Simulation summary

Calculations on vacancy-ordered double perovskite Rb2SeBr6 (external pressure of 8 GPa) with r2SCAN meta-GGA yield an electron effective mass m* of 0.24 m_0.
With r2SCAN meta-GGA, we obtain for Na2SiS3 in Cmc21 an electron effective mass m* of 0.77 m_0.
With HSE06+D3, we obtain for C8H8N18O8 in P-1, triclinic an electron effective mass m* of 8.95 m_0.
With r2SCAN meta-GGA, we obtain for Cd3Y2O6 in R3m, rhombohedral an electron effective mass m* of 0.29 m_0.